Calculated properties

tetragonal Sr₂Pd₄Sn₃As (P4̄m2, tetragonal), neutral Srᵢ, 30-atom cell, from the pure elements by optPBE-vdW (remark: doubtful: it includes the strain energy of another functional's geometry) → formation energy E_f 2.6 eV
Ru3PtPd2Si3 (Pm), neutral Ru vacancy (next to 3 Pd, 2 Pt, 3 Ru and 5 Si), 36-atom cell, from the pure elements by r2SCAN+rVV10 → formation energy E_f 0.6 eV
hexagonal HfZrNbN₃ (P6̄m2, hexagonal), neutral Vac_Zr, 48-atom cell, from the pure elements by GGA-PBEsol → formation energy E_f 3.6 eV
rhombohedral CdS (R3m, rhombohedral), neutral Oᵢ, 40-atom cell, S-rich by LDA (remark: doubtful: it includes the strain energy of another functional's geometry) → formation energy E_f -0.5 eV